TiTaMoAl intermetallic (P4mm) / DFT (r2SCAN) / incompressibility: 168 GPa
YSc2GaN4 (Cmmm) / PET-OMAD-S+D3(BJ) (machine-learned potential) / incompressibility: 201 GPa